Calculated properties

Within r²SCAN+rVV10, BiZn3O3F5 (space group Pmn21, #31) is found to have a magnetic moment of 0.00 Bohr magnetons per atom. CsRu2O6 (space group Fd-3m, #227) was studied in DFT-r2SCAN, where its maximum magnetic moment on an individual atom equals 1.03 Bohr magnetons, its saturation magnetisation μ_0M_s equals 0.00 T, its absolute spin polarisation at the Fermi level equals 0.00 % and its E(lowest non-FM order) − E(FM) equals -45 meV per magnetic atom.